First-principles data

At the r2SCAN+rVV10 level, the band of the Si-O stretch of OH bonded to Hf and Si (one mode per cell) at the reacting site after the step Hf-O-H* + Zr(NMe2)4 → Hf-O-Zr(NMe2)3* + HNMe2 (earlier: HfCl4 binds at O-H and loses Cl as HCl, then H2O replaces the grafted group's Cl with OH, releasing HCl (three times)) on α-cristobalite SiO2(101) surface with 4.9 single silanol groups per nm² (1.6 nm² cell) (remark: such values missed their lab check in r2SCAN+rVV10; the product may have lower forms) shows a harmonic wavenumber of 862 cm-1 and a harmonic wavenumber with D in place of H of 872 cm-1.
At the r2SCAN+rVV10 level, the band of the antisymmetric Hf-O stretch of O bonded to three Hf (the 2nd highest in wavenumber of 3 such; one mode per cell) at the reacting site before the step O-H* + (O)2HfCl2* → (O)3HfCl* + HCl (earlier: HfCl4 binds at O-H and loses Cl as HCl, then the grafted group loses Cl as HCl to another O-H; one surface proton had also moved) on hydroxylated monoclinic HfO2(001) (bridging OH density 7.6 nm⁻²) (1.1 nm² cell) (remark: such values missed their lab check in r2SCAN+rVV10) shows a harmonic wavenumber of 644 cm-1 and a harmonic wavenumber with D in place of H of 648 cm-1.
At the DFT (PBEsol) level, the band of the Mo-O stretch of O bonded to Mo and two W (mixed with the symmetric W-O stretch of O bonded to Mo and two W; one mode per cell) at the reacting site after the step MoO2Cl2 → MoO2Cl* + Cl* on clean W(110) (1.1 nm² cell) (remark: such values missed their lab check in r2SCAN+rVV10; the product may have lower forms) shows a harmonic wavenumber of 538 cm-1.
According to r2SCAN+rVV10, the band of the rock of CH3 bonded to N (mixed with the N-C stretch of CH2 bonded to C and N; the higher in wavenumber of 2 such; 2 modes per cell) at the reacting site after the step Ge-H* + Hf(NEtMe)4 → Ge-Hf(NEtMe)3* + HNEtMe on hydrogen-terminated germanium (100)-(2×1) with one hydrogen atom at each end of every dimer (1.3 nm² cell) (remark: the product may have lower forms) has a harmonic wavenumber (intensity-weighted mean) of 1254 cm-1.
At the HSE06 at r2SCAN's lattice level, the Ga_Mg–B_Mg complex in MgO [Fm-3m] (charge +2, Cs symmetry, local vibrational mode: the highest of 4) (remark: its lab check passed, but had no case like this) shows a harmonic wavenumber of 1183 cm-1.
According to DFT (PBEsol), the band of the wag of NH2 bonded to Hf and Si (mixed with the twist of NH2 bonded to Hf and Si; the highest in wavenumber of 3 such; one mode per cell) at the reacting site before the step N-H* + N-HfCl3* → (N)2HfCl2* + HCl (earlier: HfCl4 binds at N-H and loses Cl as HCl) on (0001) surface of β-Si3N4 bearing 6.0 NH2 and 6.0 NH per square nanometer (1.5 nm² cell) (remark: such values missed their lab check in r2SCAN+rVV10) has a harmonic wavenumber of 899 cm-1.
According to DFT (r2SCAN), Na_Ga in wurtzite GaN (charge -1, Cs but nearly C3v symmetry, local vibrational mode: the 6th highest of 8, in a phonon gap) (remark: its lab check passed, but had no case like this; a nearby empty level may soften the modes too much) has a harmonic wavenumber of 502 cm-1.
At the DFT (r2SCAN) level, the N_i–S_C complex in 4H-SiC [P63mc] (4H polytype, charge +1, C1 symmetry, further mode above the host's phonon bands: the only one, largest on a C with 4 Si as neighbours) shows a harmonic wavenumber of 998 cm-1.
According to PBEsol at r2SCAN's lattice, Sn on Ge's site next to interstitial F in zinc-blende SiGe [F-43m] (an ordered alloy, charge -1, C3v symmetry, local vibrational mode: the highest of 3, mainly a stretch of Si-F) (remark: may depend on the cell's size and k-points) has a harmonic wavenumber of 417 cm-1.
According to PBEsol at r2SCAN's lattice, N on O's site next to Zr on La's site in hexagonal La2O3 [P-3m1] (charge 0, at a 4-fold site of O, C3v symmetry, local vibrational mode: the highest of 2, mainly a stretch of Zr-N) (remark: its lab check passed, but had no case like this) has a harmonic wavenumber of 721 cm-1.
According to rev-vdW-DF2, the band of the bend of SiH bonded to three Si (6 modes per cell) at the reacting site after the step Si-H* + Hf(OMe)4 → Si-Hf(OMe)3* + MeOH on Si(100)-(2×1), with one H on each dimer atom (1.2 nm² cell) (remark: the product may have lower forms) has a harmonic wavenumber (intensity-weighted mean) of 597 cm-1.
According to HSE06 at r2SCAN's lattice, the H_i–Te_As complex in zinc-blende AlAs [F-43m] (charge 0, C3v symmetry, local vibrational mode: the 2nd highest of 2, a bend or wag of H across its bond to Al, 2-fold degenerate) has a harmonic wavenumber (64-site cell, one k-point) of 770 cm-1.
At the r2SCAN+rVV10 level, the band of the In-O stretch of OH bonded to Ga and In (mixed with the skeletal bend at OH bonded to Ga and In; skeletal bend at Mo bonded to Cl and four O; one mode per cell) at the reacting site before the step O-H* + O-MoO2Cl* → (O)2MoO2* + HCl (earlier: MoO2Cl2 binds at O-H and loses Cl as HCl) on amorphous InGaZnO4 with 6.9 OH/nm² (1.2 nm² cell) (remark: such values missed their lab check in r2SCAN+rVV10; one small patch, and a learned potential made the glass; less sure, as it couples to atoms that were held) shows a harmonic wavenumber of 407 cm-1 and a harmonic wavenumber with D in place of H of 402 cm-1.
According to PBEsol at r2SCAN's lattice, the H_i–B_Ga complex in cubic GaAs (charge +1, Cs symmetry, local vibrational mode: the 3rd highest of 6) (remark: the structure may be metastable in r2SCAN) has a harmonic wavenumber (64-site cell, one k-point) of 513 cm-1.
According to DFT (PBEsol), the band of the skeletal bend at CH bonded to two C and Ir (mixed with the bend of CH bonded to two C and Ir; skeletal bend at Ir bonded to two C and 9 Ir; the highest in wavenumber of 4 such; 2 modes per cell) at the reacting site after the step RuCp2 → Ru(C5H5)* + C5H5* on bare Ir(111) (1.0 nm² cell) (remark: such values missed their lab check in r2SCAN+rVV10; the product may have lower forms) has a harmonic wavenumber (intensity-weighted mean) of 745 cm-1.
At the DFT (r2SCAN) level, the P_In–O_P complex in cubic InP [F-43m] (charge +1, C3v symmetry, local vibrational mode: the 2nd highest of 7 found about its light atoms, 2-fold degenerate) (remark: further local modes may be missing) shows a harmonic wavenumber of 383 cm-1 and a harmonic wavenumber (64-site cell, one k-point) of 383 cm-1.
According to r2SCAN+rVV10, the band of the O-H stretch of OH bonded to two Al (2 modes per cell) at the reacting site after the step O-H* + O-SiMe2(NMe2)* → (O)2SiMe2* + HNMe2 (earlier: SiMe2(NMe2)2 binds at O-H and loses NMe2 as HNMe2) on hydroxylated α-Al2O3(0001), with 15.3 bridging OH per nm² (1.4 nm² cell) (remark: such values missed their lab check in r2SCAN+rVV10; the product may have lower forms) has a harmonic wavenumber (intensity-weighted mean) of 3859 cm-1, an anharmonic wavenumber (Morse estimate) of 3672 cm-1 and a harmonic wavenumber with D in place of H of 2810 cm-1.
At the DFT (PBEsol) level, the band of the in-plane vibration of H bonded to three Rh (the higher in wavenumber of 2 such; one mode per cell) at the reacting site before the step Cl* + H* → HCl (earlier: HCl dissociates at a bond to H) on clean Rh(111) (1.0 nm² cell) (remark: such values missed their lab check in r2SCAN+rVV10) shows a harmonic wavenumber of 821 cm-1.
According to r2SCAN+rVV10, the band of the O-H stretch of weakly hydrogen-bonded OH bonded to three Zn (one mode per cell) at the reacting site after the step O-H* + SiMe3(NMe2) → O-SiMe3* + HNMe2 on hydroxylated wurtzite ZnO(0001) (5.6 bridging OH/nm²) (1.1 nm² cell) (remark: such values missed their lab check in r2SCAN+rVV10; the slab has an unscreened polarization field; the product may have lower forms) has a harmonic wavenumber of 3808 cm-1 and a harmonic wavenumber with D in place of H of 2773 cm-1.
At the HSE06 at r2SCAN's lattice level, the V_In–Si_In complex in CuAu-I ordered InGaAs2 [P-4m2] (In and Ga in alternate (001) planes (the real alloy is mostly random), charge -1, Cs symmetry, local vibrational mode: the 3rd highest of 3) shows a harmonic wavenumber (64-site cell, one k-point) of 351 cm-1.
According to r2SCAN+rVV10, the band of the bend of CH bonded to two C and Ru (mixed with the antisymmetric deformation of CH3 bonded to C; C-C stretch of C bonded to two C and O; the highest in wavenumber of 4 such; one mode per cell) at the reacting site after the step Cu(acac)2 → Cu(acac)* + acac* on bare Ru(0001) (1.0 nm² cell) (remark: such values missed their lab check in r2SCAN+rVV10; the product may have lower forms) has a harmonic wavenumber of 1404 cm-1.
According to RPBE at r2SCAN's lattice, N_O in HfZrO4 [Pc] (polar orthorhombic phase, Hf and Zr in alternate (001) planes, charge +2, at a 3-fold site of O, C1 symmetry, local vibrational mode: the only one, mainly a stretch of O-N) (remark: its lab check passed, but had no case like this) has a harmonic wavenumber of 942 cm-1.
At the rev-vdW-DF2 level, the band of the bend of CH bonded to two C and Mo (mixed with the bend of CH bonded to two C and two Mo; the 3rd highest in wavenumber of 6 such; 2 modes per cell) at the reacting site after the step aniline → NHPh* + H* (aniline dissociates at a bond to H) on clean Mo(110) (1.1 nm² cell) (remark: such values missed their lab check in r2SCAN+rVV10; the product may have lower forms) shows a harmonic wavenumber (intensity-weighted mean) of 1060 cm-1.
According to RPBE at r2SCAN's lattice, Hf on Y's site next to N on O's site in cubic Y2O3 [Ia-3] (charge -1, C1 symmetry, local vibrational mode: the only one, mainly a stretch of Hf-N) (remark: its lab check passed, but had no case like this) has a harmonic wavenumber of 713 cm-1.
At the DFT (PBEsol) level, the band of the symmetric C-H stretch of CH3 bonded to Si (3 modes per cell) at the reacting site after the step SiMe3(NMe2) → SiMe3* + NMe2* on clean β-Ga2O3(010) surface (1.4 nm² cell) (remark: such values missed their lab check in r2SCAN+rVV10; the product may have lower forms) shows a harmonic wavenumber (intensity-weighted mean) of 2882 cm-1.
According to HSE06 at r2SCAN's lattice, the N_O–Mo_In complex in cubic In2O3 (charge +2, C1 symmetry, local vibrational mode: the 2nd highest of 4 found about its light atoms, mostly of atoms other than the defect's N) (remark: its lab check passed, but had no case like this) has a harmonic wavenumber of 682 cm-1.
According to DFT (PBEsol), the band of the Al-O stretch of OH bonded to Al and Mo (one mode per cell) at the reacting site after the step O-H* + MoO2Cl2 → O-MoO2Cl* + HCl on AlN(10-10) slab with a single H adsorbed on every top-layer N and a single OH on every top-layer Al (0.9 nm² cell) (remark: the product may have lower forms) has a harmonic wavenumber of 727 cm-1.